In1 Pt4 Sc3 [R-3m], (10-10) surface plane, 6.6 Å thin film by HSE06 -> density of electronic states g(E) within roughly 0.2 eV on either side of the Fermi level 0.401 states/eV per atom
La8 Zn1 [I4/mmm], (110) surface plane, 15.1 Å thin film by r2SCAN (remark: doubtful) -> density of electronic states g(E) within roughly 0.2 eV on either side of the Fermi level 1.308 states/eV per atom
Ir2 Mg1 Y3 [P4/mmm], (101) surface plane, 9.9 Å thin film by HSE03 -> density of electronic states g(E) within roughly 0.2 eV on either side of the Fermi level 0.636 states/eV per atom
Ag1 Ba2 O4 [I4/mmm], (001) surface plane, 19.3 Å thin film by r²SCAN+rVV10 -> density of electronic states g(E) within roughly 0.2 eV on either side of the Fermi level 0.153 states/eV per atom